Fe3Pt2PdNi6 (Pmm2) (at 7.5 GPa) was studied in DFT (PBEsol), where its longest Pt bond length in the first coordination shell equals 2.644 angstrom and its relative volume variation equals -3.053 %. Within DFT (r2SCAN), orthorhombic V₃PtB₄ (Pmmm, no. 47) (+3% biaxial strain parallel to (001)) is found to have a longest Pt bond length in the first coordination shell of 2.222 angstrom and a strain perpendicular to the (001) plane of -2.243 %. cubic PtZn₇ (Fm-3m, no. 225) (+1% biaxial strain parallel to (110)) was studied in DFT (r2SCAN), where its longest Pt bond length in the first coordination shell equals 2.734 angstrom. Within r²SCAN+rVV10, triclinic C₁₀H₁₄O₄Pt (P-1, no. 2) (-0.5% biaxial strain parallel to (001)) is found to have a longest Pt bond length in the first coordination shell of 1.986 angstrom and a strain perpendicular to the (001) plane of 0.321 %.